Calculated properties

According to r²SCAN+rVV10, the etch step (*Si)2SiBr2 → the surface without it + SiBr2(g) (SiBr2 leaving; once the site has reacted with 1 HBr) on Si(100)(2×1) with two H atoms per dimer (one on each Si) (periodic slab with a lateral area of 1.18 nm²) (remark: the saddle covers only part of the step) has a dipole change Δμ per cell along the outward surface normal (TS minus starting surface) of -0.05 e Å.